Computed values

RPBE at r²SCAN's lattice run on zinc-blende SiGe (F-43m), C_i center, an ordered alloy, charge 0, C2v symmetry finished: mean distance from C to 2 Si neighbours (for the defect's C, 64-site cell, one k-point) = 1.792 Å
HSE06 ΔSCF on r²SCAN+rVV10 geometries run on am-SiO2 with a surface OH concentration of 4.1 per nm², C atom (in a molecule with no bond to the surface; bonded to O and Co; one of 6 alike) of intact adsorbed dicobalt hexacarbonyl tert-butylacetylene, coverage 0.69 per nm² (remark: not checked against measurements; one small patch, and a learned potential made the glass; the surface is metastable, as it has a lower form; less sure, as electrons probably drifted into a level that the hole pulls down) finished: core-level C 1s binding-energy shift (relative to C bonded to O and Co in gaseous CCTBA) = -0.49 eV